QSGW gives elpasolite AlH6K2Li (at 3 GPa) a calculated band gap of 5.93 eV.